DFT results

A neutral missing Ti atom (site 2 of 2) in N7Ti4Zr3 in C2/m (42-atom cell, from the pure elements) was studied in LDA (remark: doubtful: it includes the strain energy of another functional's geometry), where its E_f equals 3.84 eV. A neutral Pt vacancy in YPtSb in F-43m (24-atom cell, from the pure elements) was studied in PET-OMAD-S (machine-learned potential), where its E_f equals 1.60 eV. Within rVV10, a neutral missing O atom in massicot (OPb) (32-atom cell, Pb-rich) is found to have an E_f of 0.93 eV. Neutral W on the Ir site in Ir2NbO8W in Cmmm (24-atom cell, from the pure elements) was studied in optB88-vdW (remark: doubtful: it includes the strain energy of another functional's geometry), where its E_f equals -2.54 eV.